DFT results

We ran GFN1-xTB (tight binding) on ordered Ge0.5Si0.5C (P3m1, No. 156) (ε_biax = +3.6% in the (11-20) plane, all other strains zero) and found that its lowest optical phonon at the zone centre (negative if imaginary) is 184.0 cm⁻¹.
We ran PET-MAD-S 1.6 (machine-learned potential) on GeSi3 (P-4m2) (+2% biaxial strain in the (100) plane, other dimensions held) and found that its lowest optical phonon at the zone centre (negative if imaginary) is 142.8 cm⁻¹.
When quartz (SiO2) (P3121, No. 152) (uniaxial [0001] strain of +2%) is calculated with GGA-PBEsol, the lowest optical phonon at the zone centre (negative if imaginary) is 115.6 cm⁻¹, the mean electronic relative permittivity is 2.459, the long-wavelength refractive index (mean over directions) is 1.568 and the birefringence (extraordinary less ordinary index) is 0.016. Experimentally, unstrained SiO2 (quartz (amethyst), P3121) has a size of the birefringence of 0.009 (single crystal). Experimentally, unstrained SiO2 (α-quartz, P3121) has an electronic permittivity of 2.4 and a refractive index of 1.5442 (at 589.2 nm).
When cubic Laves phase ScNi2 is calculated with PET-MAD-S 1.6 (machine-learned potential), the lowest optical phonon at the zone centre (negative if imaginary) is 122.4 cm⁻¹.
When rutile SnO2 (P42/mnm) (+1.2% biaxial strain in the (001) plane) is calculated with PET-OMat-S+D3(BJ) (machine-learned potential), the lowest optical phonon at the zone centre (negative if imaginary) is -81.37 cm⁻¹.
When YLaAl2O6 (P-3m1, No. 164) is calculated with GGA-PBEsol, the lowest optical phonon at the zone centre (negative if imaginary) is 100.9 cm⁻¹.
We ran r²SCAN+D3(BJ) on WS2 (P63/mmc, No. 194) and found that its lowest optical phonon at the zone centre (negative if imaginary) is 25.70 cm⁻¹.
We ran SevenNet-l3i5 (machine-learned potential) on ordered GaP0.5As0.5 (R3m, No. 160) (constrained to the In2PAs lattice) and found that its lowest optical phonon at the zone centre (negative if imaginary) is 81.04 cm⁻¹.
When Zn5Se2Te3 (I-4m2) is calculated with PET-OMAD-S+D3(BJ) (machine-learned potential), the lowest optical phonon at the zone centre (negative if imaginary) is 41.10 cm⁻¹.
When YSc2AlN4 (I4/mmm, No. 139) is calculated with GGA-PBEsol, the lowest optical phonon at the zone centre (negative if imaginary) is -223.8 cm⁻¹.
When ordered W0.5Mo0.5Se2 (P-6m2, No. 187) is calculated with PBEsol+D3(BJ), the lowest optical phonon at the zone centre (negative if imaginary) is 36.61 cm⁻¹, the mean electronic relative permittivity is 14.57 and the long-wavelength refractive index (mean over directions) is 3.817.
We ran GGA-PBEsol on ZrPtSi (F-43m) (on the lattice of TiPtSi) and found that its lowest optical phonon at the zone centre (negative if imaginary) is 264.9 cm⁻¹.